Calculations on Zr diffusion along the Σ3 (111)[1-10] symmetric tilt grain boundary in fcc Al with GGA-PBEsol (remark: the same calculation in r2SCAN missed its lab check) yield a substitutional zirconium energy relative to the most stable zirconium state there of 0.00 eV and an E(Zr_Al + V_Al pair) − E(most stable Zr state there) of 0.60 eV.

With r²SCAN, we obtain for Zr diffusion in bulk Mo (remark: this method missed its lab check) a substitutional zirconium energy relative to the most stable zirconium state there of 0.00 eV and an E(Zr_Mo + V_Mo pair) − E(most stable Zr state there) of 2.87 eV.